formula; theory; remark; interatomic distance R(Rh-Si) of the newly created bond in the first product [Å]; Rh–Si Mayer bond order in the first product (new bond); net atomic charge of Rh in the first product by Hirshfeld partitioning [e]
gas-phase conversion of RhCl(CO)2 to Rh(SiCl3)(CO)2 via silylation by SiHCl3 with release of HCl; ωB97X-D3(BJ); an atom bridges the metal and another atom in the product; 2.24; 0.88; 0.06